## Rh$_{2}$NiSb in P4/mmm
r2SCAN results
energy of formation: -0.23 eV/atom